Simulation summary

PBEsol gives the band of the O-H stretch of weakly hydrogen-bonded OH bonded to Si (the higher in wavenumber of 2 such; 4 modes per cell) at the reacting site after the step O-H* + MoOCl4 → O-MoOCl3* + HCl on α-cristobalite SiO₂(101) with a single-silanol density of 4.9 nm⁻² (cell covering 1.6 square nanometres) (remark: not checked against measurements; the product may have lower forms) an infrared intensity (per cell, field normal to the surface) of 150 km/mol.